DFT results

[r2SCAN meta-GGA] FeRh2Ge (space group I4/mmm): net magnetic moment = 1.04 μB per atom [expt.: FeRh2Ge (L21 type, tetragonally distorted, I4/mmm): saturation moment per atom 0.547 μB (77 K, in 3 kOe field, may be unsaturated)]
[r2SCAN meta-GGA] Cu2HgSSe3Sn (space group Cm), Se-site As (site 1 of 2), 1 in 12: lattice constant a = 8.191 Å, lattice constant b = 8.135 Å, lattice constant c = 7.016 Å, mean distance from the doped site to its 4 nearest neighbours = 2.471 Å, change in volume per atom = -0.240 %
[WC] wurtzite GaP, Ga-site Te, 1 in 18 (remark: doubtful): net spin moment of the cell = 0.251 μB, largest spin moment on one atom = 0.034 μB
[MS1] MgPd5PtSc (space group I212121) (remark: doubtful: it includes the strain energy of another functional's geometry): energy of mixing from MgScPd6 and MgScPt6 in the P4/mmm structure = -2.065 meV/atom
[DFT (PBEsol)] CoNi2V3(110) surface (space group P4/mmm), 8.9 Å film: work function = 4.46 eV
[OFR2] Al5Ba5Si (space group P-6m2), neutral Ba vacancy (16-fold site), 44-atom cell: density of states within about 0.4 eV of the Fermi level = 0.554 states/eV per atom
[DFT-LDA] BaCu2Rh(11-20) surface (space group R3m), 8.6 Å film: work function = 3.33 eV
[HSE06 hybrid DFT] ordered In0.5Ga0.5As (space group Pmm2), neutral As-on-Ga antisite defect (site 1 of 2), 24-atom cell, from the pure elements (remark: doubtful: it includes the strain energy of another functional's geometry): formation energy = 2.34 eV
[DFT (PBEsol)] hexagonal C40 Si2Ti: density of states within about 0.2 eV of the Fermi level = 0.419 states/eV per atom
[r2SCAN+D3(BJ)-ATM] GeHfSe (space group P4/nmm): calculated band gap = 0.00 eV
[HISS] N2NbY(11-20) surface (space group P63/mmc), 7.9 Å film (remark: doubtful): calculated smallest direct gap = 0.270 eV
[HSE06 hybrid DFT] AgAl4CoNi2 (space group P4/mmm), neutral Co vacancy, 32-atom cell: density of states within about 0.4 eV of the Fermi level = 0.211 states/eV per atom, spin polarisation near the Fermi level = -8.18 %, largest spin moment on one atom = 1.490 μB
[PET-OMat-S (machine-learned potential)] IrRh2Pt (space group R-3m): bulk modulus = 262 GPa
[r2SCAN meta-GGA] BiCaI6K(11-20) surface (space group P312), 7.9 Å film: surface energy = 0.17 J/m²
[DFT (PBEsol)] B2O6PbRa (space group R-3), neutral interstitial O, 40-atom cell: net spin moment of the cell = 2 μB, largest spin moment on one atom = 0.685 μB
[DD-RSH-CAM] BiGaO3 (space group Cm): calculated band gap = 4.17 eV